Computed values

When LaMoN3 [Pbcm, no. 57] is calculated with HSE06, the calculated smallest valence-to-conduction band separation at the same k-point is 2.08 eV.
When CsRbS [F-43m] is calculated with PBE, the calculated smallest valence-to-conduction band separation at the same k-point is 2.40 eV.
We ran r2SCANh on lithium orthothiosilicate [I-42m, no. 121] and found that its calculated smallest valence-to-conduction band separation at the same k-point is 5.18 eV, its crystal density is 1.74 g/cm^3 and its signed distance to the hull of all other phases (positive above) is 54 meV per atom. Measurements on Li4SiS4 (orthorhombic, Pnma) find a density of 1.864 g/cm³ (calculated from X-ray cell).
When LaFe5O12 [P-31m, no. 162] is calculated with r²SCAN, the calculated smallest valence-to-conduction band separation at the same k-point is 0.22 eV.
When Cs2Ni3S4 [Fddd, no. 70] is calculated with HSE06, the calculated smallest valence-to-conduction band separation at the same k-point is 2.78 eV.
We ran HSE06 on corundum-type diindium trisulfide and found that its calculated smallest valence-to-conduction band separation at the same k-point is 1.62 eV. In the lab, In2S3 (β, I41/amd) shows a smallest direct gap of 2.0 eV (300 K, optical).
We ran HSE06 on Bi2MoO6 [Cmce, no. 64] and found that its calculated smallest valence-to-conduction band separation at the same k-point is 1.19 eV.
When HgCdO2 [C2/m, no. 12] is calculated with HSE06, the calculated smallest valence-to-conduction band separation at the same k-point is 1.96 eV.
When alpha-gallium(III) arsenate [P3_121, no. 152] is calculated with HSE06, the calculated smallest valence-to-conduction band separation at the same k-point is 5.54 eV, the crystal density is 4.03 g/cm^3 and the signed distance to the hull of all other phases (positive above) is -87 meV per atom. Experiment gives GaAsO4 (P3121) a density of 4.2 g/cm³ (hexagonal, calculated from X-ray cell).
When vanadium(II) iodide [Pnma, no. 62] is calculated with HSE06, the calculated smallest valence-to-conduction band separation at the same k-point is 3.33 eV.
When KU2O6 [Fm-3m] is calculated with r2SCAN+U, the calculated smallest valence-to-conduction band separation at the same k-point is 1.59 eV.
When Sc6TeO12 [R-3] is calculated with HSE06, the calculated smallest valence-to-conduction band separation at the same k-point is 5.41 eV.
When Cs2HgPdF6 [I4/mmm] (no spin) is calculated with r²SCAN, the calculated smallest valence-to-conduction band separation at the same k-point is 1.53 eV.
When Bi4(Te2O10)(IO3)2Cl2 [Cc] is calculated with HSE06, the calculated smallest valence-to-conduction band separation at the same k-point is 4.34 eV.
We ran HSE06 on Th2SiTe2 [R-3m] and found that its calculated smallest valence-to-conduction band separation at the same k-point is 0.41 eV.
We ran PBE0 on NaSm(CO3)2 [Pmc2_1, no. 26] (remark: 4f levels left out) and found that its calculated smallest valence-to-conduction band separation at the same k-point is 7.53 eV.
When CsBi2F7 [R-3m, no. 166] is calculated with HSE06, the calculated smallest valence-to-conduction band separation at the same k-point is 5.91 eV.
We ran r2SCAN+U on LiCrSiO4 [Imma, no. 74] and found that its calculated smallest valence-to-conduction band separation at the same k-point is 3.83 eV.
When LiWO2 [F-43m, no. 216] is calculated with r²SCAN, the calculated smallest valence-to-conduction band separation at the same k-point is 2.40 eV and the calculated E_g (with SOC) is 1.95 eV.
When magnesium monosulfide [P6_3mc, no. 186] is calculated with r2SCANh, the calculated smallest valence-to-conduction band separation at the same k-point is 4.73 eV and the crystal density is 2.07 g/cm^3. In the lab, MgS (Fm-3m) shows a density of 2.68 g/cm³ (pycnometry).
When Cs2TlSbCl6 [C2/m, no. 12] is calculated with HSE06, the calculated smallest valence-to-conduction band separation at the same k-point is 2.40 eV.
When InAl3O6 [Cm, no. 8] is calculated with r²SCAN, the calculated smallest valence-to-conduction band separation at the same k-point is 4.29 eV.
When Sr2NbO3N [Cmc2_1, no. 36] is calculated with HSE06, the calculated smallest valence-to-conduction band separation at the same k-point is 2.46 eV and the crystal density is 5.30 g/cm^3.
When Li7Lu3Cu2As6 [P31m, no. 157] is calculated with HSE06, the calculated smallest valence-to-conduction band separation at the same k-point is 1.68 eV.